First-principles data

According to HISS, the (110) surface of Pb2CdSeTe2 in C2/m (12.5 Å film) has an electron affinity (EA) of 3.60 eV. According to LDA, P on the Se site (PSe) (site 5 of 5) in Hg6SSe5 in P1, #1 (substitution level 1/10) (remark: doubtful: it includes the strain energy of another functional's geometry) has a ΔE_sub of 0.80 eV. According to HSE06, the neutral Sn vacancy (Vac(Sn)) in Ta3V4Sn in P4/mmm, #123 (relative to the pure elements, supercell of 32 atoms) (remark: doubtful: it includes the strain energy of another functional's geometry) has a defect formation enthalpy ΔHf of 4.78 eV. At the SevenNet-l3i5 (machine-learned potential) level, CdZn2S2Te in P3m1 shows a formation energy of -0.60 eV/atom. According to PBEsol, the (010) face of Cs4IrO4 in C2/m, #12 (10.0 Å thick film) has a surface energy γ of 0.45 J/m^2. According to AM05, the neutral Y vacancy (VY) in YSc3Ni4 in R-3m, #166 (relative to the pure elements, supercell of 32 atoms) (remark: doubtful: it includes the strain energy of another functional's geometry) has a defect formation enthalpy ΔHf of 3.55 eV. According to HSE06+D3, a 2D form of LaBrI2 in Cmcm, #63 (1 layer thick) has a cleavage energy Ecl of 0.15 J/m^2. According to PBEsol, TiWCoPt in Pmmm, #47 has a D(E) averaged from about 0.4 eV below to about 0.4 eV above EF of 0.876 states/eV per atom. According to r2SCAN, Si on the O site (SiO) (site 1 of 2) in Rh2O3(II)-type Fe2O3 (substitution level 1/24) has a total spin magnetic moment of the cell of 70 μ_B and a highest spin moment of any atom of 3.935 μ_B. According to r2SCAN, the (11-20) face of LaPtSbO6 in P312, #149 (7.9 Å thick film) has a VBM depth below vacuum of 6.15 eV. According to r2SCAN, the (001) surface of CoAgCu in C2/m (13.5 Å film) has a nearest-neighbor distance averaged over all atoms of 2.516 Å, a height difference between the highest and lowest nuclei in the film of 12.40 Å and a shortest interatomic contact of 2.455 Å. According to HSE12s, the neutral Zn vacancy (VZn) (site 3 of 3) in Y6Zn5Al in Cmmm, #65 (simulation box of 36 atoms) has a D(E) averaged from about 0.4 eV below to about 0.4 eV above EF of 0.676 states/eV per atom. According to r2SCAN, HfZr4TiN6 in P3m1, #156 has a D(E) averaged from about 0.4 eV below to about 0.4 eV above EF of 0.334 states/eV per atom. According to PBEsol+DMFT, Mn on the Sc site (MnSc) in MgSc2Si2 in P4/mbm, #127 (substitution level 1/12) has a largest long-lived d-shell local moment in the paramagnetic state of 3.468 μ_B and a largest instantaneous d-shell magnetic moment of 3.629 μ_B. According to HSE06, Ga on the Al site (GaAl) (next to 1 Ag, 6 Al and 5 Cu) in Ag3Cu2Al5 in Cm, #8 (substitution level 1/15) has a ΔE_sub of 0.12 eV. At the HSE06+D3(BJ) level, Cl substituting for Se (site 1 of 4) in In3Ga3S2Se4 in P3m1 (1 in 12) shows a calculated energy gap between occupied and unoccupied states of 0.000 eV.